Calculated properties

At the r2SCAN level, Pd4Sn (space group Cmmm, no. 65) shows a calculated density of 10.39 g/cm³, a mean nearest-neighbour (NN) spacing of 2.659 Å, a lattice parameter a of 3.998 Å, a lattice parameter c of 3.909 Å and an average distance from the Sn site to its 8 nearest neighbors of 2.661 Å.